Cs₂Co₂O₅ (Aea2) by r2SCAN+U => energy by which FM order is favored over the best competing order -439 meV per magnetic atom